First-principles data

pristine W(110), reaction ZrCp(NMe2)3 → Zr(C5H5)(NMe2)2* + NMe2* (ZrCp(NMe2)3 = (cyclopentadienyl)tris(dimethylamido)zirconium) at a full inhibitor layer of butanethiol (bound by BuSH → C4H9S* + ½ H2; 6.1 per nm²), 1.48 nm² cell, gas at 10 Pa by transition-state theory on rev-vdW-DF2//r²SCAN+rVV10 (remark: not checked against measurements; a surface atom is drawn up, over an unknown barrier; from a constrained structure, not a true saddle; with estimated vibrations) => common logarithm of the forward reaction rate coefficient (per second, from the adsorbed state) at 250 °C -87.8
amorphous Si3N4 with 4.3 NH2 and 4.3 NH per nm², carrying the product of N-H* + CoCp2 → N-Co(C5H5)* + CpH, reaction Co(C5H5)* + H2 → CoH(C5H5)* + H* (with that H on an atom that held the fragment), 1.16 nm² cell, gas at 10 Pa by transition-state theory on HSE06-D3(BJ)//r²SCAN+rVV10 (remark: not checked against measurements; its edge-sharing tetrahedra may be unusually reactive; one patch of a glass that a learned potential made; the precursor's own reaction is doubtful; the reference surface relaxed to a lower form; the slab has a lower form) => base-10 logarithm of the reverse rate coefficient in s⁻¹ at 250 °C 4.0